PBE0-D3(BJ)/SMD//B3LYP-D4 with no outer waters and a literature proton hydration energy gives the formation of neutral [Zn(C₆H₄O₂)(H₂O)₄] and H⁺ from the [Zn(C₆H₅O₂)(H₂O)₄]⁺ cation in water (ligand, in any protonation state: catecholate) (remark: the same calculation in ωB97M-V/SMD missed its lab check; the method's mean absolute error on like measurements is 4.1 log units) an ionisation constant pKa at 25 °C of 8.3.
r2SCAN-D4/SMD//B3LYP-D4 with no outer waters and a literature proton hydration energy gives the aqueous protolysis reaction [Hf(OH)(H₂O)₇]³⁺ ⇄ [Hf(OH)₂(H₂O)₆]²⁺ + H⁺ (remark: the same calculation in ωB97M-V/SMD missed its lab check; the method's mean absolute error on like measurements is 4.0 log units) an ionisation constant pKa at 25 °C of -1.5.
ωB97M-V/C-PCM//B3LYP-D4 with no outer waters and a literature proton hydration energy gives the acid ionization [Au(OH)(H₂O)](aq) ⇌ H⁺(aq) + [Au(OH)₂]⁻(aq) (remark: the same calculation in ωB97M-V/SMD missed its lab check) an ionisation constant pKa at 25 °C of 6.9.
r2SCAN-D4/SMD//B3LYP-D4 with no outer waters and a literature proton hydration energy predicts that the acid ionization [VO(OH)₂(H₂O)₂](aq) ⇌ H⁺(aq) + [VO(OH)₃(H₂O)]⁻(aq) (remark: the same calculation in ωB97M-V/SMD missed its lab check; the method's mean absolute error on like measurements is 4.0 log units) has an ionisation constant pKa at 25 °C of 6.3.
ωB97M-V/SMD//B3LYP-D4 with no outer waters and a literature proton hydration energy predicts that the aqueous equilibrium CH4O3S ⇌ CH3O3S⁻ + H⁺ (ligand, in any protonation state: methanesulfonate) (remark: this method missed its lab check; the method's mean absolute error on like measurements is 3.0 log units) has an ionisation constant pKa at 25 °C of -6.4 and a standard Gibbs free energy of reaction at 25 °C of -36.6 kJ/mol.
LC-ωPBE-D3(BJ)/SMD//B3LYP-D4 with no outer waters and a literature proton hydration energy predicts that the acid ionization [Hf(C₆H₅O₇)(OH)(H₂O)₃](aq) ⇌ H⁺(aq) + [Hf(C₆H₅O₇)(OH)₂(H₂O)₂]⁻(aq) (ligand, in any protonation state: citrate) (remark: the same calculation in ωB97M-V/SMD missed its lab check; the method's mean absolute error on like measurements is 4.1 log units) has an ionisation constant pKa at 25 °C of 5.1.
PBE0-D3(BJ)/SMD//B3LYP-D4 with no outer waters and a literature proton hydration energy predicts that the acid dissociation [Bi(H₂PO₄)(H₂O)₇]²⁺ ⇌ [Bi(H₂PO₄)(OH)(H₂O)₄]⁺ + 2 H₂O + H⁺ in water (ligand, in any protonation state: phosphate) (remark: the same calculation in ωB97M-V/SMD missed its lab check; the method's mean absolute error on like measurements is 4.1 log units) has an ionisation constant pKa at 25 °C of -1.9.
r2SCAN-D4/SMD//B3LYP-D4 with no outer waters and a literature proton hydration energy predicts that the formation of neutral [W(OH)₄(H₂O)₂] and H⁺ from the [W(OH)₃(H₂O)₃]⁺ cation in water (remark: the same calculation in ωB97M-V/SMD missed its lab check; the method's mean absolute error on like measurements is 4.0 log units) has an ionisation constant pKa at 25 °C of 2.9.
ωB97M-V/C-PCM//B3LYP-D4 with no outer waters and a literature proton hydration energy predicts that the aqueous protolysis reaction [Sn(OH)(H₂O)₅]³⁺ ⇄ [Sn(OH)₂(H₂O)₄]²⁺ + H⁺ (remark: the same calculation in ωB97M-V/SMD missed its lab check) has an ionisation constant pKa at 25 °C of -24.4.
r2SCAN-D4/SMD//B3LYP-D4 with 12 explicit outer waters gives the formation of neutral [AuCl₂(OH)(H₂O)] and H⁺ from the [AuCl₂(H₂O)₂]⁺ cation in water (remark: the same calculation in ωB97M-V/SMD missed its lab check; the method's mean absolute error on like measurements is 2.6 log units) an ionisation constant pKa at 25 °C of -1.7.
PBE0-D3(BJ)/SMD//B3LYP-D4 with no outer waters and a literature proton hydration energy predicts that the acid dissociation [BiCl₂(H₂O)₆]⁺ ⇌ [BiCl₂(OH)(H₂O)₂] + 3 H₂O + H⁺ in water (remark: the same calculation in ωB97M-V/SMD missed its lab check; the method's mean absolute error on like measurements is 4.1 log units) has an ionisation constant pKa at 25 °C of -1.7.
LC-ωPBE-D3(BJ)/SMD//B3LYP-D4 with no outer waters and a literature proton hydration energy gives the acid dissociation [Cu(H₂O)₄]⁺ ⇌ [Cu(OH)(H₂O)] + 2 H₂O + H⁺ in water (remark: the same calculation in ωB97M-V/SMD missed its lab check; the method's mean absolute error on like measurements is 4.1 log units) an ionisation constant pKa at 25 °C of 6.9.